DFT results

Formula, Space group, System, Theory, Remark, Result, experimental value
L10 AuCu, -, (001) in-plane biaxial strain of +1%, rev-vdW-DF2, -, "density of states within about 0.2 eV of the Fermi level 0.306 states/eV per atom; mean in-plane stress, positive in tension 1.096 GPa", -
MnFe3N, Pm-3m, "-3% uniaxial deformation along [110], cell otherwise fixed", revPBE, -, density of states within about 0.2 eV of the Fermi level 1.528 states/eV per atom; spin polarisation near the Fermi level -13.54 %; largest spin moment on one atom 3.228 μB, -
hexagonal tantalum disilicide, -, -, PBE, -, density of states within about 0.2 eV of the Fermi level 0.364 states/eV per atom, -
PbRu2SnO6, P4/mmm, -, PBE, -, density of states within about 0.2 eV of the Fermi level 0.522 states/eV per atom; spin polarisation near the Fermi level -6.63 %; largest spin moment on one atom 0.819 μB, -
Ti3Pd3GeSi2, P-62m, (0001) in-plane biaxial strain of -3.6%, SCAN, -, density of states within about 0.2 eV of the Fermi level 0.555 states/eV per atom, -
SnTe, Pm-3m, -, AM05, -, density of states within about 0.2 eV of the Fermi level 0.676 states/eV per atom; mean Fermi velocity 7.510 10⁵ m/s, -
Ga2NP, P-3m1, -, rVV10, -, density of states within about 0.2 eV of the Fermi level 0.274 states/eV per atom, -
Ti4NbN5, R-3m, -0.8% uniaxial deformation along [0001], PBEsol, -, "density of states within about 0.2 eV of the Fermi level 0.431 states/eV per atom; energy relative to the unstrained cell 0.733 meV/atom; uniaxial stress, positive in tension -2.890 GPa", -
CuGaAl, Fmmm, (001) in-plane biaxial strain of +3%, PBE, -, density of states within about 0.2 eV of the Fermi level 0.350 states/eV per atom, -
FeZn, Pm-3m, -, PBEsol, -, density of states within about 0.2 eV of the Fermi level 1.058 states/eV per atom; mean Fermi velocity 2.866 10⁵ m/s; spin polarisation near the Fermi level -49.47 %; largest spin moment on one atom 1.987 μB, -
Ga2NAs, P3m1, in the Ga2NP lattice, PBEsol, -, density of states within about 0.2 eV of the Fermi level 0.122 states/eV per atom, -
Pt3Pd3GeSi2, P-62m, -, r2SCAN, -, density of states within about 0.2 eV of the Fermi level 0.181 states/eV per atom, -
hcp Al, P63/mmc, -, PBE, -, density of states within about 0.2 eV of the Fermi level 0.413 states/eV per atom; mean Fermi velocity 15.13 10⁵ m/s; shear modulus (Hill average) 20.64 GPa; Young's modulus (Hill average) 56.75 GPa; elastic constant C11 114.9 GPa; elastic constant C12 59.23 GPa, "Al (Fm-3m): shear modulus = 26 GPa (typical value), Young's modulus = 70.3 GPa (99% purity)"
CoCu2Al3, P4/mmm, -, LDA, -, density of states within about 0.2 eV of the Fermi level 0.431 states/eV per atom; largest spin moment on one atom 0.000 μB, -
VPtSSe3, P3m1, -3% biaxial strain in the (0001) plane, PBE+D3(BJ), -, "density of states within about 0.2 eV of the Fermi level 0.422 states/eV per atom; spin polarisation near the Fermi level 64.66 %; largest spin moment on one atom 1.269 μB; energy relative to the unstrained cell 15.79 meV/atom; mean in-plane stress, positive in tension -4.255 GPa", -
NiCu2Al, R-3m, "+2.25% uniaxial deformation along [0001], cell otherwise fixed", LDA, -, density of states within about 0.2 eV of the Fermi level 0.617 states/eV per atom; mean Fermi velocity 4.440 10⁵ m/s, -
Nb2Se5, P2/m, under 2 GPa pressure, revTPSS, -, density of states within about 0.2 eV of the Fermi level 0.599 states/eV per atom, -
Hf6CN3, Pm, -1.5% biaxial strain in the (100) plane, r2SCAN, -, "density of states within about 0.2 eV of the Fermi level 0.379 states/eV per atom; mean in-plane stress, positive in tension -8.267 GPa", -
CoPdNi, P3m1, -, PBEsol, -, density of states within about 0.2 eV of the Fermi level 1.271 states/eV per atom; mean Fermi velocity 2.906 10⁵ m/s; spin polarisation near the Fermi level -73.12 %; largest spin moment on one atom 1.840 μB, -
PbGe, R-3m, -, r2SCAN, -, density of states within about 0.2 eV of the Fermi level 0.437 states/eV per atom; mean Fermi velocity 10.14 10⁵ m/s, -
wurtzite nickelous oxide, -, in the ZnO lattice, PBE, -, density of states within about 0.2 eV of the Fermi level 1.840 states/eV per atom; mean Fermi velocity 1.741 10⁵ m/s, -
Pb2BiAsO6, P4/mmm, -, r2SCAN, -, density of states within about 0.2 eV of the Fermi level 0.151 states/eV per atom, -
Ba2RuNbO6, P4/mmm, (001) in-plane biaxial strain of +2%, r2SCAN, -, density of states within about 0.2 eV of the Fermi level 0.230 states/eV per atom; spin polarisation near the Fermi level -68.81 %; largest spin moment on one atom 1.027 μB, -
AgIn, P3m1, (0001) in-plane biaxial strain of +0.8%, PBEsol, "doubtful: the k-mesh, or the interpolation on it, may be too coarse", density of states within about 0.2 eV of the Fermi level 0.335 states/eV per atom, -
Fe2CoNi, P4/mmm, "(100) in-plane biaxial strain of +1%, no out-of-plane cell relaxation", PBEsol, -, "density of states within about 0.2 eV of the Fermi level 1.201 states/eV per atom; mean Fermi velocity 2.310 10⁵ m/s; spin polarisation near the Fermi level -75.82 %; largest spin moment on one atom 2.692 μB; energy relative to the unstrained cell 2.628 meV/atom; mean in-plane stress, positive in tension 3.948 GPa", -
NbMn2Al, Fm-3m, (001) in-plane biaxial strain of +1%, PBEsol, -, "density of states within about 0.2 eV of the Fermi level 0.767 states/eV per atom; mean Fermi velocity 2.308 10⁵ m/s; spin polarisation near the Fermi level -93.89 %; largest spin moment on one atom 1.153 μB; energy relative to the unstrained cell 2.469 meV/atom; mean in-plane stress, positive in tension 3.159 GPa", -
Ta3Nb2N5, Amm2, -, rSCAN, -, density of states within about 0.2 eV of the Fermi level 0.037 states/eV per atom, -
Nb2CSi, R-3m, in the Mo2CSi lattice, PBE, -, density of states within about 0.2 eV of the Fermi level 0.687 states/eV per atom; mean Fermi velocity 4.887 10⁵ m/s, -
NbMo3, Cmmm, -, LDA, -, density of states within about 0.2 eV of the Fermi level 0.517 states/eV per atom; mean Fermi velocity 7.082 10⁵ m/s, -
ScCo3B2, P6/mmm, (11-20) in-plane biaxial strain of -1.5%, PBE, -, "density of states within about 0.2 eV of the Fermi level 0.528 states/eV per atom; energy relative to the unstrained cell 6.601 meV/atom; mean in-plane stress, positive in tension -7.019 GPa", -
FeB-type titanium monoboride, -, (100) in-plane biaxial strain of +3%, PBE, -, "density of states within about 0.2 eV of the Fermi level 0.563 states/eV per atom; energy relative to the unstrained cell 26.59 meV/atom; mean in-plane stress, positive in tension 12.68 GPa", -
Si3C2Ge, Imm2, +0.8% uniaxial strain along [100], LDA, -, density of states within about 0.2 eV of the Fermi level 0.129 states/eV per atom, -